Computed values

| Compound | Symmetry | Case | Method | Remark | Result |
|---|---|---|---|---|---|
| gaseous Ru(PhEt)(C4H6) | - | name: (butadiene)(ethylbenzene)ruthenium | binary-encounter-Bethe (BEB) theory on G0W0 levels//ωB97X-D3(BJ) | not checked against measurements | maximum total electron-impact ionization cross section 39.7 Å²; electron energy at the ionization cross section maximum 70 eV |
| GaN (gallium nitride) | - | complex of P substituting for N and a N vacancy (PN–VN), spin-polarized, total moment 1 μB at charge state +2 and 0 μB at charge state +1 | DD-r²SCAN | one charge is never the lowest (negative U); such values missed their lab check | reorganisation energy λ for q = +2, starting at the q = +1 equilibrium geometry 0.73 eV; Huang-Rhys parameter for charge state +2, from the relaxed geometry of charge state +1 29; effective phonon energy at charge +2, +2/+1 configuration coordinate 21 meV; reorganisation energy λ for q = +1, starting at the q = +2 equilibrium geometry 0.88 eV; Huang-Rhys parameter for charge state +1, from the relaxed geometry of charge state +2 31; effective phonon energy at charge +1, +2/+1 configuration coordinate 25 meV |
| GaF3(01-12) at its sixfold site | - | reaction Ga(NMe2)2* + F* + HNMe2(g) → Ga(NMe2)3* + HF(g) at a top Ga atom (originally bonded to 6 F), 2.01 nm² cell | ωB97M-V//r²SCAN+rVV10 | not checked against measurements; a state may be metastable | ΔE_rxn for the ligand-uptake step 0.08 eV |
| W₂C (ditungsten carbide) | P3̄1m, trigonal | Oᵢ diffusion, rate-limiting transition state for 3D diffusion, O with 4 W and 3 C neighbors | r²SCAN | rough, from a coarse k-mesh | V_rel 8.8 Å3 |
| amorphous Ga2O3 | - | Ga atom (bonded to 4 O; 3.62 Å from the defect) at an O vacancy holding one H (charge +1; as H on metal; the missing O was bonded to 3 Ga; nearest metals Ga at 1.9 Å, Ga at 2.0 Å, Ga at 2.4 Å, Ga at 2.8 Å and Ga at 3.6 Å) | r²SCAN | not checked against measurements; a learned potential made the glass; without the cell's charged background, about 0.2 eV higher per unit of positive charge; with the core hole its sign may differ | Ga 1s XPS binding energy shift (initial-state approximation) referenced to the mean of all Ga sites in the defect-free film -0.03 eV; Ga 1s binding energy shift without final-state effects, relative to the same atom in the absence of the defect 0.10 eV |
| N vacancy with added O near the Al₂O₃/Al₀.₂₅Ga₀.₇₅N(0001) interface | - | Al₂O₃/Al₀.₂₅Ga₀.₇₅N interface 1, gallium-polar (0001) orientation of the Al₀.₂₅Ga₀.₇₅N, 1.5 Å into the Al₀.₂₅Ga₀.₇₅N | HISS | one site in one model; a metastable level in HSE06; the same calculation in HSE06 missed its lab check | defect transition level (0/-1) above E_V of Al₀.₂₅Ga₀.₇₅N 4.03 eV |
| reaction CH₃CH₂OH* → CH₃CH₂O* + H* on Mo(110) with 1.1 toluene per nm² preadsorbed | - | slab cell with a surface area of 1.75 nm² | optB88-vdW//rev-vdW-DF2 | not checked against measurements | reaction energy at infinite separation of the adsorbed species -1.64 eV |
| amorphous oxide with a metal composition of In:Ga:Zn = 1:4:1 | - | Ga atom (bonded to 5 O; 3.84 Å from the defect) at an O vacancy (charge 0; the missing O was bonded to 1 Ga and 2 Zn; nearest metals Zn at 1.5 Å, Ga at 1.7 Å, Zn at 1.9 Å, Ga at 3.2 Å and In at 3.6 Å) | HSE06 on r²SCAN geometries | such values missed their lab check; a learned potential made the glass; includes a lasting rearrangement of the glass | C_Q (e²qQ/h) of ⁷¹Ga -11.1 MHz |
| polar orthorhombic (Pca21) Hf₀.₂₅Zr₀.₇₅O₂ with Mg on 3.12% of the cation sites and compensating vacancies on 1.56% of the O sites | - | stress-free, single Zr₂₄Hf₇MgO₆₃ special quasirandom structure, collective polarization reversal through the nonpolar tetragonal intermediate | r²SCAN+rVV10 | - | volume per cation site at the transition state 33.66 Å3; calculated bandgap (at the transition state) 4.40 eV |
| Si/Ti-terminated TiSi(210) with one Si atom 3.4 Å below the surface replaced by Sn | - | lattice parameters b < c < a | BEEF-vdW on rescaled rev-vdW-DF2 geometries | the same calculation in rev-vdW-DF2 missed its lab check on pure metals | E_sub (Sn replacing Si, solid α-Sn and solid Si references) 2.26 eV; energy of the impurity at this site relative to the same kind of site 5.0 Å deep (negative means more stable here) 0.12 eV |
| [Hg(C₂O₄)₂(H₂O)₂]²⁻ dissolved in water | - | distorted square pyramidal, singlet, ligand bound by 3 carboxyl O; ligand, in any protonation state: oxalate | ωB97M-V/SMD//B3LYP-D4 with no outer waters | - | lowest Hg–O(carboxyl) Wiberg bond index 0.10; WBI_max for Hg–O(carboxyl) 0.30; Hg–O_w Wiberg bond index (min) 0.04; maximum Hg–OH₂ Wiberg bond index 0.05 |
| MeCpH adsorbed on Al-terminated D023-ZrAl3(110) | - | MeCpH: 1-methylcyclopentadiene | rev-vdW-DF2 | this method missed its lab check | adsorption energy ΔE_ads (exothermic negative) -1.16 eV; formation energy relative to CH₄(g) and H₂(g) 5.32 eV |
| monoclinic hafnium oxide | P2₁/c, monoclinic | Bi substituting for Hf (BiHf), charge 0, spin 1/2, about C1 symmetry, nucleus: O with 2 Hf at 2.06 to 2.07 Å and 1 Bi at 2.19 Å, 2.19 Å from the atom with the most spin | DD-PBE0 on HSE06 geometries | this charge is never the stable one; the sign means little, as η is near 1 | quadrupolar coupling constant χ of oxygen-17 -2.32 MHz |
| HfSi2 | Cmcm | free-standing 1.54 nm diameter [001] nanowire, 42 atoms per repeat, as Hf14Si28 | r²SCAN | not checked against measurements; partly reconstructed from the ideal cut | energy per atom relative to the bulk crystal at 0 K 0.496 eV/atom; energy relative to bulk, normalised to the nominal surface area (T = 0 K) 1.89 J/m^2 |
| restructured form of adsorbate-free C54-TiSi₂(001) after adsorbing 7.7 O per nm² | - | 1.57 nm² slab cell | r²SCAN+rVV10 | a rebuilt layer, which a real surface needn't reach | mean q_Bader(Si) before modification, lifted surface Si bonded to 4 added O atoms -0.59 e; mean net Bader charge after modification, lifted surface Si atoms bonded to 4 added O atoms 3.32 e; average length on the unmodified surface of the back bonds to Ti that stay intact, for surface Si later lifted and bonded to 4 added O 2.548 Å; mean d(Si–Ti) of intact back bonds after modification (lifted surface Si bearing 4 added O) 2.600 Å |
| hydroxylated α-cristobalite SiO₂(101) (single silanols, 4.9 OH/nm²) | - | reaction O-AlMe2* + H2O2 → O-AlMe(OMe)* + H2O (oxidant's insertion; following O-H* + AlMe3 → O-AlMe2* + CH4; the grafted Al is bonded to one O and one OH of the surface), A_cell = 1.63 nm² | HSE06-D3(BJ)//r²SCAN+rVV10 with a CCSD(T) cluster correction | not checked against measurements; a lower path may exist | overall activation energy (maximum energy increase from any state to any later state, including desorption) 1.17 eV |
| clean (110)-oriented GaP surface | - | reaction GeH4(g) → GeH3* + H* (dissociative adsorption; GeH3 goes to the Ga atom and H to the P atom) at two bonded surface atoms (bare Ga and bare P), A_cell = 1.25 nm² | r²SCAN+rVV10 | - | saddle-point distance R(Ge···Ga) of the bond formed in the reaction 2.63 Å; saddle-point distance R(H···P) of the bond formed in the reaction 1.76 Å; TS bond length of the scissile Ge-H bond 1.96 Å; TS imaginary frequency (lower bound) 767 cm^-1 |
| bare Co(0001) surface | - | surface Co atom (bonded to H and 9 Co; level with the adsorbate-free surface's top heavy atom; one of 2 alike) beside the adsorbed product of the step H2O → OH* + H* (H2O dissociates at a bond to H), 1.19 nm⁻² coverage | RPBE ΔSCF on r²SCAN+rVV10 geometries | its calibration, in a metal, may not carry over; the product may have lower forms; about the mean of a spin-split line | Co 2p3/2 core-level binding energy (CLBE, Fermi-level reference, aligned to one measured peak) 778.13 eV |
| reaction Ru(acac)3(g) + 3 Al(C2H5)3(g) → RuAl(s) + 2 Al(C2H5)2(acac)(g) + 3/4 CHCCCH(g) + 5 C2H4(g) + 2 CO(g) + 21/4 H2(g) | - | acac: acetylacetonate | RPBE//rev-vdW-DF2 | this method missed its lab check, putting depositions too far uphill | ΔE_el for the reaction 3.65 eV; Gibbs free energy of reaction at 200 °C and 1 bar partial pressure of each gas -4.87 eV; Gibbs free energy of reaction at 300 °C and 1 bar partial pressure of each gas -6.34 eV; Gibbs free energy of reaction at 400 °C and 1 bar partial pressure of each gas -7.81 eV |
| transition state of the gas-phase oxidative addition NbCp(CO)3 + CH3CH2I → Nb(C2H5)CpI(CO)3 | - | singlet PES | ωB97X-D3(BJ) | - | imaginary-mode wavenumber (magnitude) 466 cm^-1; overall charge on the first reactant's atoms by Hirshfeld (stockholder) partitioning -0.05 e |
| Zn monomer on bare NiAl(110) | - | - | r²SCAN+rVV10 | - | nearest-neighbour distance to Ni at the saddle point for the most facile hop 2.27 Å; transition-state height above the clean surface's topmost atom, for the lowest-barrier hop 1.95 Å; Bader charge at the saddle point of the lowest-barrier hop 0.04 e; adatom local spin magnetic moment, magnitude, by Hirshfeld analysis at the saddle of the minimum-barrier hop 0.00 μB |
| SiH₃N(CH₃)₂ on Si-terminated PtSi(011) (cell axes b < a < c) pre-covered with 6.3 Cl/nm² | - | slab cell with a surface area of 1.58 nm² | rev-vdW-DF2 | - | q_ads (Bader) 0.11 e; ΔΦ_ads -0.35 eV; highest adsorbate normal-mode frequency (harmonic approximation) 3016 cm^-1 |
| InP (indium phosphide) | F4̄3m, cubic | ordered Si-for-In substitution (1 per 8 In sites), In₇SiP₈ (F4̄3m), uncharged cell, pure shear stress on (111) along [112̄], other stresses zero | r²SCAN | - | true shear stress at a shear strain of 1.4% 0.24 GPa; true shear stress at a shear strain of 3.5% 0.57 GPa; true shear stress at a shear strain of 7% 1.00 GPa; true shear stress at a shear strain of 10.5% 1.40 GPa; true shear stress at a shear strain of 14% 1.87 GPa; true shear stress at a shear strain of 17.5% 2.32 GPa |
| amorphous Si3N4 with 4.3 NH2 and 4.3 NH per nm² | - | those unreacted N-H bonds that were held in place (7 per cell) around the step N-H* + Hf(NMe2)4 → N-Hf(NMe2)3* + HNMe2, 1.2 nm² cell | finite-field PBEsol | not checked against measurements; one small patch, and a learned potential made the glass; each bond is taken as a local mode | combined infrared band strength of their stretches prior to the step, for polarisation normal to the surface 59 km/mol |
| amorphous HfSiO4 | - | reaction Hf-O + H2S → Hf-SH + H-O of one molecule with one Hf-O bond, at one 1.97 Å bond picked for a low product, with the attacked Hf bonded to 6 O, and the leaving O to 2 Hf at an angle of 107° to the bond, in the product | r²SCAN+rVV10 | a learned potential made the glass; other bonds change too; the attacked bond doesn't fully break | QTAIM charge of the attacked Hf center 2.66 e; Bader charge on the leaving O atom -1.32 e; AIM charge on the sulfur atom from the reactant molecule -0.60 e; AIM charge on the hydrogen atom being transferred 0.67 e |
| bare RuO2(110) | - | ordered monolayer of the sulfonic acid C6H6O3S (R-SO3H → RSO3* + H*, R = phenyl, H* on a surface anion) | rev-vdW-DF2 | not checked against measurements; r2SCAN+rVV10's magnetism here may be an artefact; a small difference, which magnifies errors; at one density or more, not every molecule is bonded to the surface; at one density or more, without spin, though the layer may be magnetic | incremental reaction energy per added molecule (3.40 → 5.10 nm⁻², negative if exothermic) 0.4 eV |
| Cl⁻ attack on an In(OH)₂(H₂O)-OIn(OH)₂(H₂O) cluster representing In₂O₃ with In–O bond rupture in aqueous medium | - | 3 extra explicit H2O, [etchant] = 1 M, incoming ligand coordinates to the metal first | ωB97M-V/SMD//B3LYP-D4 | this method missed its lab check; a structure keeps a stray imaginary mode; includes the metal's uptake of water; the metal may hold too few waters; forms with a further bridge, which can be much lower, were left out | Gibbs energy ΔG of the post-reactive complex relative to the reactants at infinite separation (25 °C) -34.2 kJ/mol |
| a single Pt adatom on Ti(0001) under 3% of biaxial compression | - | - | PBEsol | probably depends on the cell's size; the program warned about an electronic state; the clean slab's structure differs between functionals | nearest-neighbor Ti distance at the lowest-energy site 2.44 Å; adsorption height at the most stable site, measured from the clean surface's topmost atom 1.36 Å; adatom local spin magnetic moment, magnitude, by Hirshfeld analysis at the energetically most favorable site 0.00 μB |
| an N vacancy with added F near the interface of SiO2 on GaN(1-100) | - | 0.5 Å into the GaN from interface 1 | HSE06 | one site in one model; the defect moves or rebonds away from this site; includes a wider rearrangement of the stack; not checked against measurements | F binding energy E_b (free-atom reference, E_F at the GaN VBM, positive = bound) 2.34 eV; fluorine binding energy referenced to the isolated atom (Fermi energy at the center of the GaN bandgap, positive if favorable) 3.94 eV |
| zinc-blende GaAs | F-43m | Te on As's site next to a vacancy of Ga, charge -1, spin 1/2, about Cs symmetry, nucleus: As with 4 Ga at 2.45 to 2.47 Å, 4.05 Å from the atom with the most spin | PBEsol on HSE06 geometries | sensitive to the k-mesh; rough, as it's sensitive to the k-mesh | quadrupole coupling constant e²qQ/h of ⁷⁵As 7.64 MHz |
| Au (gold) | Fm3̄m, cubic | vacancy-mediated W diffusion, on the Au sublattice, in a pair with one Au vacancy | PBEsol on r²SCAN geometries | not checked against measurements | barrier to long-range 3D migration 1.89 eV; highest transition-state energy among the impurity hops, referenced to the ground-state impurity–vacancy complex 1.89 eV; binding energy of the solute–vacancy pair (positive values mean binding) 0.06 eV |
| dissociation of adsorbed SiH₃Cl into adsorbed SiH₂Cl and H on Br-covered, Si-terminated tetragonal WSi₂(112) (6.4 Br nm⁻²) | - | slab cell with a surface area of 1.24 nm² | r²SCAN+rVV10//rev-vdW-DF2 | the same calculation in rev-vdW-DF2 missed its lab check on clean surfaces' barriers; the layer has a lower arrangement that the search missed; the surface itself rearranges; the layer rearranges into a higher form than its reference, and a lower one may exist | E_a,app (from the gas-phase reactant) 0.84 eV |